Calculated properties

[r2SCAN] Sr-åkermanite (Sr2MgSi2O7) (space group P-42_1m), (001) face, top layer 2 Sr, then 2 O: surface energy γ = 1.2 J/m^2
[r2SCAN] hexagonal close-packed Zn, (0001) face, top layer Zn, then Zn: surface energy γ = 0.4 J/m^2; vs experiment: surface energy 0.4 J/m² (single crystal, (0001) face, 298 K, approximate value, cleavage)
[r2SCAN] ScHf4N5 (space group R-3m), (0001) face, top layer a half-occupied layer of Sc, then N: surface energy γ = 2.7 J/m^2
[r2SCAN] CaPd4Ag (space group F-43m), (110) face, top layer a half-occupied layer of Pd, then CaPd2Ag: surface energy γ = 1.3 J/m^2
[r2SCAN] K2NaTlO3 (space group P2_1/c), (100) face, top layer K, then Na: surface energy γ = 0.4 J/m^2
[r2SCAN] LaPd3S4 (space group Pm-3n), (100) surface, ending in half a plane of LaPd2 over PdS4: surface energy γ = 1.0 J/m^2
[r2SCAN] SrPd2As2 (space group I4/mmm), (001) face, top layer a half-occupied layer of Sr, then As: surface energy γ = 0.9 J/m^2
[r2SCAN] moganite (SiO2), (001) face, top layer O, then Si: surface energy γ = 2.4 J/m^2; vs experiment: SiO2 (amorphous): mean surface energy 0.27 J/m² (surface enthalpy)